We ran r2SCAN+rVV10 on a neutral Zn vacancy (site 1 of 2) in K2Zn3O4 (C2/c) (36-atom cell, from the pure elements) and found that its E<sub>form</sub> is 4.76 eV.

When the v<sub>Cd</sub> (q = 0) defect in PbCdSTe (#25) (32-atom cell, from the pure elements) is calculated with rVV10 (remark: doubtful: a reported test of magnetic order or of stability may not show what is said of it), the E<sub>form</sub> is 0.60 eV.

When a neutral Au vacancy (site 3 of 3) in La2Au4AgGe3 (P-4m2) (30-atom cell, from the pure elements) is calculated with PET-MAD-S 1.6 (machine-learned potential), the E<sub>form</sub> is 0.39 eV.

When the v<sub>Fr</sub> (q = 0) defect (8-fold site) in Fr<sub>2</sub>AsP<sub>2</sub> (#69) (30-atom cell, from the pure elements) is calculated with optB86b-vdW (remark: doubtful: it includes the strain energy of another functional's geometry), the E<sub>form</sub> is 1.92 eV.